Computed values

formula  space group  case  functional  remark  result
Mo6C5  C2/m  B substituting for C (site 2 of 3), 1 in 15  GGA-PBEsol  -  mean density of states in a window of roughly ±0.4 eV centred on EF 0.564 states/eV per atom
Ru3Ga4  C2/m, No. 12  under -0.5% of biaxial strain in the (100) plane  GGA-PBE  -  mean density of states in a window of roughly ±0.4 eV centred on EF 0.716 states/eV per atom
InAlB2P4  R3m, No. 160  V_P^0 center (next to 1 Al and 3 B), 32-atom cell  GGA-PBE  -  mean density of states in a window of roughly ±0.4 eV centred on EF 0.131 states/eV per atom
Ta2WMoP4  Amm2, No. 38  -  PW91  -  mean density of states in a window of roughly ±0.4 eV centred on EF 0.345 states/eV per atom
PtNiCuAl3  R3m, No. 160  Pb_Pt center, 25% Pb  LDA  -  mean density of states in a window of roughly ±0.4 eV centred on EF 0.474 states/eV per atom
TaW3Si8  Cmmm, No. 65  -  LDA  -  mean density of states in a window of roughly ±0.4 eV centred on EF 0.232 states/eV per atom
AuZnP3  C2/m, No. 12  Al_Zn center, 25% Al  GGA-PBEsol  -  mean density of states in a window of roughly ±0.4 eV centred on EF 0.267 states/eV per atom
AgAlTe2  Pm, No. 6  -  GGA-PBEsol  -  mean density of states in a window of roughly ±0.4 eV centred on EF 0.458 states/eV per atom
TiOsP  P-62m  Nb substituting for Ti, 11.1% Nb  GGA-PBE  -  mean density of states in a window of roughly ±0.4 eV centred on EF 0.595 states/eV per atom
Hf2CSn MAX phase  -  -  SCAN  doubtful  mean density of states in a window of roughly ±0.4 eV centred on EF 0.299 states/eV per atom
NbCo2  Fd-3m, No. 227  -  GGA-PBEsol  -  mean density of states in a window of roughly ±0.4 eV centred on EF 1.511 states/eV per atom
NbW2Mo  P2/m, No. 10  Hf_Nb center, under +1% of biaxial strain in the (001) plane (on the ordered crystal's own axes), 12.5% Hf  GGA-PBEsol  -  mean density of states in a window of roughly ±0.4 eV centred on EF 0.469 states/eV per atom
PtPdGeSi  Pmc21, No. 26  V_Pt^0 center, 32-atom cell  r²SCAN  -  mean density of states in a window of roughly ±0.4 eV centred on EF 0.256 states/eV per atom
ordered Bi2Te0.25Se0.75  P3m1, No. 156  -  r2SCAN+D3(BJ)-ATM  -  mean density of states in a window of roughly ±0.4 eV centred on EF 0.412 states/eV per atom
ordered Mg0.2Cd0.8O  C2/m, No. 12  -  GGA-PBEsol  -  mean density of states in a window of roughly ±0.4 eV centred on EF 0.024 states/eV per atom
Li4MgHg2Ge  R3m, No. 160  Li_Hg^0 center (14-fold site), 32-atom cell  GGA-PBEsol  -  mean density of states in a window of roughly ±0.4 eV centred on EF 0.261 states/eV per atom
TaNbVN3  Amm2, No. 38  neutral antisite vanadium on the niobium sublattice, 30-atom cell  GGA-PBE  -  mean density of states in a window of roughly ±0.4 eV centred on EF 0.165 states/eV per atom
hexagonal WC  P-6m2  neutral W vacancy, under -3% of biaxial strain in the (0001) plane, 36-atom cell  GGA-PBE  -  mean density of states in a window of roughly ±0.4 eV centred on EF 0.247 states/eV per atom
MnFe3Co2Ni10  Pmm2, No. 25  close pair  LDA  -  mean density of states in a window of roughly ±0.4 eV centred on EF 1.098 states/eV per atom; spin polarization near the Fermi level -24.35 %; M_tot per cell 19.07 Bohr magnetons; largest local spin magnetic moment μ_spin 2.738 Bohr magnetons
ordered Ge0.125Si0.875  R3, No. 146  Si_Ge^0 center, 32-atom cell  GFN1-xTB (tight binding)  -  mean density of states in a window of roughly ±0.4 eV centred on EF 0.227 states/eV per atom
HfTiSbP  P63mc, No. 186  -  r2SCAN+D3(BJ)-ATM+SOC  -  mean density of states in a window of roughly ±0.4 eV centred on EF 0.341 states/eV per atom
Mn2Fe3Co3  R-3m, No. 166  -  GGA-PBE  -  mean density of states in a window of roughly ±0.4 eV centred on EF 0.961 states/eV per atom; spin polarization near the Fermi level 24.79 %; largest local spin magnetic moment μ_spin 2.587 Bohr magnetons
Zn4ZrP2As2  P4/mmm  -  RPBE  -  mean density of states in a window of roughly ±0.4 eV centred on EF 0.169 states/eV per atom
PtPd3Ni2Si3  Amm2, No. 38  V_Pd^0 center (site 2 of 2), 36-atom cell  GGA-PBEsol  -  mean density of states in a window of roughly ±0.4 eV centred on EF 0.252 states/eV per atom